When a Ga2SeSi(1 1 0) slab in I-42d, No. 122 (4.0 Å slab) is calculated with DFT (LDA), the electron affinity is 4.2 eV.
When Br4Cu2Zn in P-42m, No. 111 is calculated with DFT-r2SCAN, the single-crystal elastic constant C33 is 38.45 GPa, the single-crystal elastic constant C44 is 17.82 GPa, the Poisson's ratio (Hill) is 0.325, the polycrystalline longitudinal elastic wave velocity v_l is 3.004 km/s, the polycrystalline transverse sound velocity is 1.528 km/s and the Debye temperature (elastic) is 173.6 K.
We ran DFT-HSE06 on Ge2SbSe3 in P2_1/m, No. 11 (remark: doubtful: it includes the strain energy of another functional's geometry) and found that its heat of formation is -0.1 eV/atom.
We ran DFT-r2SCAN on Ir16NiPt in C2/m, No. 12 and found that its average volume per atom is 14 A^3/atom.
We ran MACE-MPA-0 (machine-learned potential) on As5Bi3Te6 in Pm, No. 6 and found that its heat of formation is 0.0 eV/atom.
When a freestanding sheet of NbS3Te3W2 in Cm, No. 8 (layer count 1) is calculated with DFT-HSE06, the mean density of states in a window of roughly ±0.2 eV centred on E_F is 0.282 states/eV per atom.
When neutral Ag_{i} in AgLa5Mg4 in P4/mmm, No. 123 (cell size N_atoms = 40) is calculated with vdW-DF2, the mean density of states in a window of roughly ±0.4 eV centred on E_F is 1.053 states/eV per atom.
We ran DFT-HSE06 on a C2Ge2Si3Sn(1 1 0) slab in Fmm2, No. 42 (12.3 Å slab) and found that its calculated VBM–CBM gap is 0.6 eV.
We ran DFT-PBEsol on Cu7Zn2 in P-62m and found that its average volume per atom is 12 A^3/atom.
When Cr_{Al} in AlN (substituted fraction x = 1/36) is calculated with r2SCAN+rVV10, the net spin magnetic moment per cell is 3 Bohr magnetons and the largest local spin magnetic moment μ_spin is 2.463 Bohr magnetons.
When the (110) surface of KBaSb in F-43m (14.4 Å film) is calculated with DFT-PBEsol, the electron affinity is 2.3 eV.
When HfSe6Ti2 in P-31m, No. 162 is calculated with rVV10, the average volume per atom is 24 A^3/atom.